Ag (space group Fm-3m), in tension along [110], other stresses relaxed by RPBE (remark: the same calculation in r2SCAN missed its lab check) => tensile σ_ideal (first true-stress peak) 2.15 GPa
aluminum nitride (space group P6_3mc, no. 186), ordered alloy with Be on 1 of 8 Al sites, wurtzite phase, neutral Al7BeN8 cell with P3m1 symmetry, under uniaxial tensile stress in the [0001] direction by PBEsol (remark: not checked against measurements; earlier instabilities weren't tested; the crystal gives way abruptly) => tensile σ_ideal (first true-stress peak) 31.9 GPa, engineering tensile strain at peak stress 12.5 %